DFT results

crystal  case  method  specific surface energy [J/m^2]
β-Be$_{3}$N$_{2}$  (10-10) facet, 9.8 Å thick  PET-OMat-S (machine-learned potential)  1.66